First-principles data

* CuTiP2 (P4/nmm): MS2 formation energy -0.6 eV/atom
* Hf5NbAu2 (P-4m2): GGA-PBEsol mean atomic volume 19 Å^3/atom
* La2Zn3Cd (P-6m2): r2SCAN meta-GGA formation energy -0.4 eV/atom
* Mg2La4TlGaN2 (I4/mmm): optPBE-vdW polycrystalline shear wave velocity 2.568 km s⁻¹, Debye characteristic temperature from elastic data 295.6 K